First-principles data

r²SCAN predicts that SrNi2Zn2 (space group Fddd) has a plasma frequency of 2.90 eV, a rms Fermi velocity of 3.53 ×10⁵ m/s, a resistivity times mean free path of 23.8 ×10⁻¹⁶ Ω m², a lowest plasma frequency of 2.77 eV, a highest plasma frequency of 3.09 eV and a resistivity times mean free path along best axis of 21.5 ×10⁻¹⁶ Ω m².
r²SCAN gives holmium dititanate (Ho2Ti2O7) (space group Fd-3m) a bulk over shear modulus of 1.85, a longitudinal sound speed of 7.17 km/s, a transverse sound speed of 4.02 km/s, a mean sound speed of 4.47 km/s, a Debye temperature of 589 K and a minimum lattice thermal conductivity of 1.7 W/(m K).
HSE predicts that Ba(O2)3 (space group C2/c) has a theoretical band gap of 0.65 eV.
r²SCAN gives ScAg2Zn10 (space group Fmmm) an absorption of a small sphere in water (400 to 700 nm) of 12 μm²/μm³ and an absorption of a small sphere in water (700 to 1350 nm) of 3.7 μm²/μm³.